Q: What does DFT-r2SCAN give for a Re_Zn center in MgZn3Se4 (magnesium zinc selenide) (space group P-43m) (chemically ordered alloy) (remark: this charge state isn't settled)?
A: The Bader charge of the Re atom (defect charge +1) is 0.83 e.